Formula & Space group & Case & Method & Remark & Result \\
\hline
(2×1)-reconstructed Si(100) surface with each dimer capped by one OH and one H and all OH on the same side of the row & - & band of the Si-H stretch of SiH bonded to three Si (one mode per cell) at the reacting site after the step O-H* + HfCl4 → O-HfCl3* + HCl, cell area 1.2 nm² & r2SCAN+rVV10 & not checked against measurements; this method's intensities are noisy on Si and Ge, and weak ones by twofold or more; the product may have lower forms & IR intensity per cell with the field normal to the surface 6.2 km/mol \\
amorphous InGaZnO$_4$ quenched at 3 K/ps & - & O atom (bonded to 2 In and 2 Zn; 3.53 Å from the defect) at an O vacancy holding two H (charge +2; as one H on metal and a hydroxyl; the missing O was bonded to 1 In, 1 Ga and 1 Zn; nearest metals In at 2.0 Å, Ga at 2.0 Å, Zn at 2.5 Å, Zn at 2.9 Å and Ga at 2.9 Å) & HSE06 on r2SCAN geometries & such values missed their lab check; a learned potential made the glass & oxygen-17 quadrupolar coupling C_Q 2.68 MHz \\
a-HfO$_2$ slab with 6.7 surface OH per nm² & - & reaction O-H* + MoCl5 → O-MoCl4* + HCl at a full inhibitor layer of 3-hexyne (bound by hexyne + H* → C6H11*; 2.5 per nm²), 1.19 nm² supercell & rev-vdW-DF2//r2SCAN+rVV10 & not checked against measurements; one patch of a glass that a learned potential made & energy of the separated products relative to the separated reactants 0.04 eV \\
single Na atom adsorbed on Cu(100) & - & - & transition-state theory on PBEsol with r2SCAN+rVV10's prefactor & the same calculation in r2SCAN+rVV10 missed its lab check on barriers & adatom hop rate per path along the easy diffusion direction at 25 °C 7.4e+10 s⁻¹ \\
isolated GaN(0001) slab of 3 cation planes built from the P6_3mc wurtzite phase & - & (2×2) surface cell of 35 Å², F⁻ added to the positive face and H⁺ to the negative face, 3 of each & r2SCAN+rVV10 & not checked against measurements & effective coordination number CN_eff for cation plane 1, starting from the surface with positive polarization charge 4.2; effective coordination number CN_eff for cation plane 2, starting from the surface with positive polarization charge 4.0; effective coordination number CN_eff for cation plane 3, starting from the surface with positive polarization charge 4.0 \\
amorphous SiO$_2$ surface with OH at an areal density of 4.1 nm⁻² & - & C atom (in C7H8OSi; bonded to 2 C and Si) of the adsorbed product of the step O-H* + O-SiPh(OMe)2* → (O)2SiPh(OMe)* + MeOH (earlier: SiPh(OMe)3 binds at O-H and loses OMe as MeOH), areal coverage of 0.69 per square nanometer & r2SCAN ΔSCF on r2SCAN+rVV10 geometries & its lab check passed, but had no case like this; one small patch, and a learned potential made the glass; the surface is metastable, as it has a lower form; the product may have lower forms & binding energy E$_b$ of the carbon 1s level with respect to the vacuum level of the surface without adsorbates (calibrated to one measured line) 289.94 eV \\
H$_2$S adsorption complex on clean Mo(110) & - & undissociated, 0.89 molecules/nm² & r2SCAN+rVV10 & at best metastable, as a reacted form is lower in r2SCAN+rVV10 & d$_{min}$(S_ads-Mo_surf) 2.45 Å; largest-magnitude change in S-H bond length on adsorption (signed) 0.023 Å \\
bare Ru(0001) surface & - & reaction Ru(tmm)(CO)3 → Ru(tmm)(CO)3* (between the inhibitors; Ru(tmm)(CO)3 = tricarbonyl(trimethylenemethane)ruthenium) at a full inhibitor layer of (dimethylamino)trimethylsilane (bound by SiMe3(NMe2) → SiC5H14N* + ½ H2; 1.9 per nm²), 1.57 nm² supercell & r2SCAN+rVV10 & not checked against measurements; the inhibitors move aside, over an unknown barrier; the top may be a constrained point on the way into the layer & ΔE$_{TS}$ (vs. separated reactants) 0.78 eV; E$_a$ from the adsorbed state 0.91 eV \\
elementary step SiF* + H* → HF* + Si* on TaSi$_2$(10$\bar{1}$2) with Si termination & - & - & harmonic transition-state theory on RPBE//rev-vdW-DF2 & - & log10 of the forward rate constant in site⁻¹ s⁻¹ at 200 °C and unit coverages -9.0; log10 of the forward rate constant in site⁻¹ s⁻¹ at 300 °C and unit coverages -5.1; log10 of the forward rate constant in site⁻¹ s⁻¹ at 400 °C and unit coverages -2.4; lg(k$_{rev}$/s⁻¹) at 300 °C, site-normalised, unit coverages 5.0 \\
pristine W(110) & - & O atom (in C8H8O2Ru; bonded to C, and to W of the surface; one of 2 alike) of reacted tricarbonyl(1,3-cyclohexadiene)ruthenium (split into C8H8O2Ru (on W) and CO (on W)), areal coverage of 0.88 per square nanometer & r2SCAN ΔSCF on r2SCAN+rVV10 geometries & not checked against measurements; other products may be lower & core-level O 1s binding-energy shift (relative to O bonded to C in gaseous Ru(chd)(CO)3, after adding the adsorbate-free surface's work function) -3.57 eV; initial-state part of the O 1s shift (relative to O bonded to C in gaseous Ru(chd)(CO)3, after adding the adsorbate-free surface's work function) -0.44 eV; final-state (screening) part of the O 1s shift (relative to O bonded to C in gaseous Ru(chd)(CO)3, after adding the adsorbate-free surface's work function) -3.13 eV \\
gaseous InMe(NHMe)⁺ & - & singlet, cation of: methyl(methylamido)indium & ωB97X-D3(BJ) & - & In Hirshfeld charge 0.96 e; net Hirshfeld charge on the Me ligand 0.06 e; Hirshfeld charge on the methylamido ligand -0.02 e \\
the gas-phase dissociative ionization e⁻ + CoF2(OH) → CoF(OH) + F⁺ + 2 e⁻ & - & - & ωB97M-V//ωB97X-D3(BJ) & not checked against measurements & thermochemical threshold at 0 K 20.47 eV \\
a single Cu adatom on Co(0001) with Ni in a quarter of its top layer & - & - & RPBE & the same calculation in r2SCAN+rVV10 missed its lab check on metal adatoms; the added element's arrangement is assumed & adatom adsorption energy, E$_{ads}$ = E(slab+atom) − E(slab) − E(atom) -2.496 eV \\
β-Si$_3$N$_4$(0001) with 6.0 × 10¹⁴ cm⁻² OH and 6.0 × 10¹⁴ cm⁻² NH & - & reaction O-H* + HfCpCl3 → O-HfCl3* + CpH (HfCpCl3 = trichloro(cyclopentadienyl)hafnium), 1.50 nm² supercell & r2SCAN+rVV10 & not checked against measurements; the slab has a lower form & energy change of reaction from isolated reactants to adsorbed products -0.48 eV; energy of the separated products relative to the separated reactants 0.12 eV; ΔE$_{des}$ (gaseous product) 0.61 eV \\
the gas-phase reaction CH3CHCHC(CH3)O → CH3CHCHCO + CH3 & - & - & PBE0-D3(BJ) & - & reaction enthalpy at 298 K 339.3 kJ mol⁻¹; reaction entropy ΔS at T = 298 K and p = 1 bar 177 J/(mol K) \\
a-Si$_2$N$_2$O & - & reaction Si-N + H2O → Si-OH + H-N of one molecule with one Si-N bond, cleavage of one typical 1.75 Å bond between the attacked Si (bonded to 1 O, 3 N) and N (bonded to 3 Si, at 87° and 134° to the cleaved bond) & r2SCAN+rVV10 & a learned potential made the glass; other bonds change too & ΔZPE of the pre-reaction complex (vs. free molecule + bare glass) 0.09 eV \\
gaseous W(CO)5(N2) & - & name: pentacarbonyl(dinitrogen)tungsten & ωB97X-D3(BJ) & - & shortest centre–ligand W–C bond distance 2.008 Å; longest centre–ligand distance r$_{max}$(W–C) 2.064 Å; W–N distance (center to ligand) 2.165 Å; θ$_{min}$(C–W–C) 89 degrees; max. bond angle C-W-C 179 degrees; minimum C-W-N angle 91 degrees \\
gaseous MeSO3H & - & name: methanesulfonic acid & ωB97M-V without VV10//ωB97X-D3(BJ) & - & molecular dipole moment 3.79 D \\
amorphous organosilicate dielectric (SiCOH) with a CH$_2$ bridge fraction of 0.25 (model composition Si$_{32}$C$_{16}$O$_{48}$H$_{32}$) & - & one H2 molecule, solute at rest in its lowest-energy site in one amorphous cell, centred 2.55 Å from the nearest atom of the solute-free host, minimum solute–host separation r(H–H) = 2.56 Å & r2SCAN+rVV10 & the glass is a bond-switching model & highest harmonic normal-mode frequency of the gas species with the glass network fixed 4350 cm⁻¹; 2nd highest harmonic normal-mode frequency of the gas species with the glass network fixed 290 cm⁻¹; harmonic vibrational frequency of the guest's 3rd highest mode with the glass atoms frozen 240 cm⁻¹; 4th highest harmonic frequency of the guest (host atoms fixed) 170 cm⁻¹; 5th highest harmonic frequency of the guest (host atoms fixed) 140 cm⁻¹ \\
AlN(10-10), with one F on each top Al and one H on each top N & - & band of the bend of NH bonded to three Al (12 modes per cell), cell area 0.9 nm² & rev-vdW-DF2 & not checked against measurements & IR intensity per cell with the field normal to the surface 29 km/mol \\
V2B3 & Cmcm & - & TASK & not checked against measurements & total Fermi surface area, summed over both spins 30.1 Å⁻²; average Fermi velocity 4.55 ×10⁵ m/s; density of states at the Fermi level 0.378 states/(eV atom) \\
dissociation of adsorbed SiHOC(CH$_3$)(CHC(CH$_3$)(O)) into adsorbed SiOC(CH$_3$)(CHC(CH$_3$)(O)) and an adsorbed H atom on the (211) surface of Rh & - & - & optB88-vdW//rev-vdW-DF2 & not checked against measurements; a bond is so stretched that an adsorbate may be little more than its pieces & reaction energy at infinite separation of the adsorbed species -1.06 eV \\
MgO & - & Nb atom occupying a Mg lattice site (NbMg), charge q = 0, 2S = 3, n$_{def}$ = 1×10²⁰ cm⁻³ & PBEsol (partly with r2SCAN force constants) + T-matrix and Boltzmann transport & the same calculation in r2SCAN missed its lab check; leaves out scattering by the defect's spin or reorientation & lattice thermal conductivity suppression (1 − κ$_L$/κ$_L$,0) at 300 K 26 %; excess thermal resistivity at 300 K 6.5 m K/kW \\
chain-C6 adsorbed on Ir(111) & - & chain-C6: a chain of bare carbon atoms & rev-vdW-DF2 & this method missed its lab check & E$_f$ (vs. CH$_4$(g), H$_2$(g)) 10.26 eV \\
wurtzite-type Al$_{0.67}$Sc$_{0.33}$N with boron substituted on 8.33% of the cation sites & - & (0001) film, biaxial strain ε = +2%, one quasi-random cation arrangement in an Al$_{28}$Sc$_{16}$B$_4$N$_{48}$ cell & r2SCAN meta-GGA & not checked against measurements & v$_L$ along c at constant D 8.06 km/s \\
Nb & Im-3m & Ge on Nb's site & r2SCAN meta-GGA & the same calculation in PBEsol missed its lab check & relaxation volume ΔV$_{rel}$ -3.9 Å³; formation energy sensitivity to equibiaxial tensile strain in the (110) plane, ∂E$_{form}$/∂ε 20 meV/%; formation energy change per unit tensile strain under [100] uniaxial stress 13 meV/% \\
reaction H2* + I* → HI* + H* on Mo/N-terminated β-Mo2N(001) & - & - & r2SCAN+rVV10//rev-vdW-DF2 & not checked against measurements & reaction energy at infinite separation of the adsorbed species 2.21 eV \\
polar orthorhombic (Pca21) Hf$_{0.5}$Zr$_{0.5}$O$_2$ with Gd on 12.5% of the cation sites and compensating vacancies on 3.12% of the O sites & - & stress-free, Hf$_{14}$Zr$_{14}$Gd$_4$O$_{62}$ SQS supercell, one configuration & HSE06 hybrid DFT & not checked against measurements & Hill average of the bulk modulus, K$_H$ 196 GPa; shear modulus (Voigt–Reuss–Hill average) 88 GPa \\
amorphous multicomponent oxide with In, Ga and Zn cations in a mole ratio of 2:1:2 & - & O atom (bonded to 2 In and 2 Zn; 3.53 Å from the defect) at an O vacancy (charge 0; the missing O was bonded to 3 In and 1 Ga; nearest metals Ga at 1.6 Å, In at 1.9 Å, In at 2.4 Å, In at 2.4 Å and Ga at 3.5 Å) & r2SCAN meta-GGA & not checked against measurements; a learned potential made the glass; with the core hole its sign may differ & initial-state O 1s core-level shift (CLS) from the mean O binding energy in the defect-free film 0.28 eV; initial-state O 1s core-level binding energy shift relative to the same atom in the defect-free structure 0.15 eV \\
wurtzite-phase ZnO(0001) hydroxylated to a coverage of 5.6 bridge-bonded OH per nm² & - & full inhibitor layer of butanethiol (bound by BuSH + OH* → C4H9S* + H2O), 1.44 nm² supercell, coverage of 5.5 molecules/nm² & r2SCAN+rVV10 & - & mean d(S-Zn) of the bonds to the surface 2.40 Å; mean q$_B$ of the largest adsorbed fragment of each molecule -0.49 e; inhibitor-induced change in the dipole moment of the cell, relative to the uninhibited surface, positive if its positive end points away from the surface -0.66 e Å \\
AlAs & - & Cl atom occupying an As lattice site (ClAs), charge state +2 & DFT (PBEsol) & - & d$_{NN}$(Cl–Al) 2.66 Å; chlorine–aluminum separation for the 2nd through 4th closest neighboring aluminum atoms 2.71 Å \\
(110) surface of germanium with every outermost atom terminated by a single hydrogen atom & - & etch step (*Ge)(*GeH)2GeF + HF(g) → (*Ge)(*GeH)GeF2 + *GeH2 (HF breaking the Ge-Ge chain bond), 1.36 nm² surface cell & HSE06-D3(BJ)//r2SCAN+rVV10 & its k-points omit Γ, so the gap may be too wide & calculated band gap of the thin slab before the reaction step, including surface states 2.48 eV; slab HOMO energy vs. vacuum before the reaction step -5.36 eV; slab LUMO energy vs. vacuum before the reaction step -2.88 eV; calculated thin-slab bandgap (transition state, surface states included) 2.18 eV; calculated E$_{gap}$ (thin slab, incl. surface states, products adsorbed) 2.41 eV \\